CuH (P63mc) by r2SCAN shifted to the HSE06 gap => n∞ 3.16, high-frequency relative permittivity 9.99, real refractive index (589 nm) 3.65, long-wavelength refractive-index anisotropy 0.064, birefringence Δn at 589 nm 0.049, absorption threshold for vertical transitions at α = 1 μm⁻¹ 2.43 eV
K3CdPu2O9 (P-3m1, trigonal) by r²SCAN => m*_DOS (electrons) 3.3 m_0, NC (300 K) 1.5e+20 cm^-3, energy of the next same-spin conduction band above the lowest conduction band 0.14 eV, separation between Ec↑ and Ec↓ 0.19 eV, mh 7.3 m_0, hole DOS mass mdh 4.0 m_0
LaCoNi2 (R-3m, rhombohedral) by r²SCAN => average volume per atom 17.6 Å³ per atom
BaCaFeN2 (C2/m, monoclinic) by r²SCAN => valence-band hole effective mass at an angle of 19° to the reciprocal axis c* 6.3 m_0, m*h,b 7.2 m_0, hole band mass in a direction inclined at 19° to [100] 7.6 m_0
Ti4Ta2Nb2W (P-1, triclinic) by r²SCAN => EFG Vzz (Ta) 4.29 ×10²¹ V/m², Ta-site field-gradient asymmetry parameter 0.84, magnitude of e²qQ/h at the Ta site 329 MHz, highest NQR transition frequency for Ta 65.1 MHz, EFG Vzz (Nb) -3.58 ×10²¹ V/m², Nb-site field-gradient asymmetry parameter 0.25
CaCrF6 (R-3) by r2SCAN+U => magnetization M 0.25 Bohr magnetons per atom
C13H16AgBrN2 (P-1, triclinic) by r2SCAN+rVV10 => calculated minimum direct band gap 3.57 eV
Sc6Mg2C (Fm-3m, cubic) by r²SCAN => logarithmic volume derivative of the magnetic moment 3.03, bulk modulus 62.6 GPa
CrNi4Cu (P4/mmm) by r²SCAN => per-atom electron population of the occupied Cr(3d) states 5.1, occupied Cr 3d band center relative to the Fermi level -2.31 eV, per-atom electron population of the occupied Ni(3d) states 8.8, occupied Ni 3d band center relative to the Fermi level -2.00 eV, per-atom electron population of the occupied Cu(3d) states 9.7, occupied Cu 3d band center relative to the Fermi level -2.97 eV
Ba2Ta6O15(SeO3)2 (C2/m, monoclinic) by r²SCAN => rigidity modulus 55.1 GPa, Young's modulus E 146 GPa, Poisson's coefficient ν 0.33, ρ 6.85 g cm⁻³, bulk modulus 138 GPa, universal anisotropy 0.72
Ba2CaNi3F12 (R-3m, rhombohedral) by r2SCAN+U shifted to the HSE06 gap => absorption threshold for vertical transitions at α = 1 μm⁻¹ 6.46 eV, calculated absorption threshold measured from the band-gap energy 0.25 eV, absorption threshold for vertical transitions at α = 10 μm⁻¹ 8.33 eV, optical absorption coefficient for vertical transitions at a wavelength of 589 nm 0.00 per μm, photovoltaic efficiency limit of a 0.5 μm film from direct optical transitions 0.0 %
Ba2NiH4 (C2/c, monoclinic) by r²SCAN => EFG Vzz (Ni) -2.19 ×10²¹ V/m², Ni-site field-gradient asymmetry parameter 0.17, magnitude of e²qQ/h at the Ni site 8.56 MHz, highest NQR transition frequency for Ni 4.30 MHz
Sr3Al2Si3 (Cmcm, orthorhombic) by r²SCAN => hyperbolic bandwidth 0.00 eV, average interband ε₂ between 800 and 2500 nm 17
Pd3PtSe4 (P42/m, tetragonal) by r²SCAN => bare plasma frequency ωpl 0.43 eV, root-mean-square Fermi velocity 2.03 ×10⁵ m/s, ρ0 × λ 685 ×10⁻¹⁶ Ω m², lowest free-carrier plasma energy 0.42 eV, Drude plasma energy (maximum over directions) 0.44 eV, resistivity–mean free path product along the best axis 679 ×10⁻¹⁶ Ω m²
Sc2Zn15Al2 (R-3m, rhombohedral) by r²SCAN => abs. cross section per particle volume (small sphere in water, 400–700 nm) 7.7 μm²/μm³, abs. cross section per particle volume (small sphere in water, 700–1350 nm) 3.4 μm²/μm³
Ti2Mn3Ru (P63/mmc) by r²SCAN => Fermi-level density of states 0.52 per eV per atom